Computed values

hybrid DFT (HSE06) run on SiO2 on Si(110), Si dangling bond (backed by three Si, a centre of the Pb family) with added H near the interface, 0.8 Å into the Si from interface 2 (remark: one site in one model; a lower structure may be missing; this method missed its lab check) finished: dissociation energy for release of a free H atom, defect charge q = 0 in both initial and final states = 3.36 eV, binding energy Eb with respect to a free H atom (EF at the Si VBM, Eb > 0 if bound) = 3.19 eV, Eb vs. free H atom (EF at Si midgap, positive if bound) = 3.36 eV, H binding energy with respect to the isolated atom, Fermi energy at the conduction-band edge of Si (positive if binding is favourable) = 3.36 eV
PBEsol ΔSCF on r2SCAN+rVV10 geometries run on pristine copper (111) substrate, C atom (in C5O5W; bonded to O and W, and to Cu of the surface; one of 2 alike) of reacted W(CO)6 (split into C5O5W (on Cu) and CO (on Cu)), surface concentration Γ = 1.14 nm⁻² (remark: its lab check passed, but had no case like this; other products may be lower) finished: C 1s binding energy (referenced to the Fermi level, calibrated to one measured line) = 286.03 eV
hybrid DFT (HSE06) run on wurtzite AlN (space group P63mc), Ag on Al's site, with the pure elements as reservoirs (remark: not checked against measurements) finished: formation energy ΔEf with the Fermi level at the center of the bandgap = 7.19 eV, stable charge state q at midgap EF = -2 e, defect formation energy at the valence band maximum (q = +1) = 7.64 eV, defect formation energy at the valence band maximum (q = 0) = 8.65 eV, defect formation energy at the valence band maximum (q = -1) = 10.31 eV, defect formation energy at the valence band maximum (q = -2) = 12.79 eV
ωB97M-V//ωB97X-D3(BJ) run on gas-phase dissociation SnMe3(SiCl3)⁻ → SnMe3⁻ + SiCl3 (remark: not checked against measurements) finished: energy change on dissociation at 0 K = 2.03 eV
r2SCAN-D4//ωB97X-D3(BJ) run on Br⁺ fragment ion production via e⁻ + RuBr2(CO)4 → RuBr(CO)4 + Br⁺ + 2e⁻ in the gas phase (remark: not checked against measurements) finished: thermodynamic threshold energy at 0 K = 14.43 eV
DD-PBE0 run on nitrogen incorporated in place of oxygen in an amorphous In-Zn-O network (In-to-Zn ratio of 1 to 2), O site, d(O–In) = 2.11, 2.13, 2.26, 2.32 Å in the pristine structure (remark: a learned potential made the glass; not checked against measurements, and a related check on crystals missed; a single hole may be bound too weakly; one site in one model; includes a lasting rearrangement of the glass) finished: donor level (+/0) below Ec = 0.27 eV, donor level (+/0) above Ev = 2.46 eV
CCSD(T) with measured sublimation enthalpies and rev-vdW-DF2's formation energy of the solid run on reaction TiCl4(g) + SiCl4(g) + 4 H2(g) → TiSi(s) + 8 HCl(g) finished: 298 K reaction enthalpy = 5.51 eV
HISS run on an O vacancy near the interface of nitrided SiO2 on the polar faces of 4H-SiC, 3.4 Å into the amorphous SiO2 from interface 2, the C face, (000-1), of 4H-SiC against nitrided SiO2, at a site bonded to 2 Si, Fermi level at the VBM of 4H-SiC, against O2 molecules (remark: one site in one model; not checked against measurements) finished: E_f (q = 0) = 5.24 eV
PBE0-D3(BJ)//ωB97X-D3(BJ) run on gas-phase dissociative ionization e⁻ + AlMe3(AsH3) → AlMe2(AsH3) + CH3⁺ + 2 e⁻ (remark: not checked against measurements) finished: thermodynamic threshold energy at 0 K = 13.38 eV
optB88-vdW//rev-vdW-DF2 run on Al(CH3CH(CH2)CH3)3F* + TaF4* → Al(CH3CH(CH2)CH3)2F* + Ta(CH3CH(CH2)CH3)F4* on the Al-terminated Al3Ta(110) surface (remark: this method puts whole depositions too far uphill) finished: ΔEr (each adsorbed species calculated separately) = -0.06 eV
HSE06 on r2SCAN geometries run on InP (space group F-43m), in shear on (001) along [100], other stresses relaxed (remark: the same calculation in r2SCAN missed its lab check; a rough estimate, from a coarse k-mesh) finished: ideal shear strength (estimated at the r2SCAN peak strain) = 12.1 GPa
CCSD(T)//PBE0-D3(BJ) run on the gas-phase reaction Pt(MeCp)Me3 + H2 → PtHMe3 + MeCpH (remark: not checked against measurements; the saddle lies below the separated products; oxidative addition wasn't searched) finished: ΔH‡ (298 K), one step, relative to separated reactants = 170.9 kJ mol⁻¹
ωB97M-V//ωB97X-D3(BJ) run on the product complex of the gas-phase ligand exchange Ir(acac)(CO)2 + BCl3 → IrCl(CO)2 + BCl2OC(CH3)(CHC(CH3)(O)), singlet; acac: acetylacetonate (remark: not checked against measurements) finished: H(298 K) − ΣH(free reactants, 298 K) = -135.1 kJ mol⁻¹
LAK on r2SCAN geometries run on a-InZnO (In:Zn = 5:1), In atom (bonded to 6 O; 2.16 Å from the defect) at an O vacancy holding one H (charge +1; as H on metal; the missing O was bonded to 4 In; nearest metals In at 2.2 Å, In at 2.3 Å, In at 2.5 Å, In at 2.7 Å and Zn at 2.9 Å) (remark: such values missed their lab check, which had only other elements; a learned potential made the glass) finished: C_Q (e²qQ/h) of ¹¹⁵In = -308 MHz
DFT (r2SCAN) run on nitrogen substituting for oxygen in amorphous InGaZnO4 generated with a cooling rate of 270 K/ps, site: O, original bond lengths: O–Zn 1.87 and 1.98 Å, O–In 2.08 and 2.22 Å (remark: a learned potential made the glass; not checked against measurements, and a related check on crystals missed; one site in one model) finished: reaction energy for filling the oxygen vacancy with ½N2 (charge state 0 → -1, Fermi level at the CBM, negative if favorable) = 0.40 eV, reaction energy for filling the oxygen vacancy with ½N2 (charge state +2 → -1, Fermi level at the CBM, negative if favorable) = 0.23 eV
DFT (r2SCAN) run on polar orthorhombic (Pca21) ZrO2 with Gd on 12.5% of the cation sites and compensating vacancies on 3.12% of the O sites, (111) film at 0% biaxial strain, one quasi-random Zr28Gd4O62 cell, single domain, axis 1 the long one and 3 along the polarization as counted from fluorite (remark: not checked against measurements; a more distorted form of the stress-free polar phase is lower) finished: stiffness coefficient C11 = 319 GPa, stiffness coefficient C22 = 356 GPa, stiffness coefficient C33 = 370 GPa, stiffness coefficient C23 = 130 GPa, stiffness coefficient C13 = 109 GPa, stiffness coefficient C12 = 131 GPa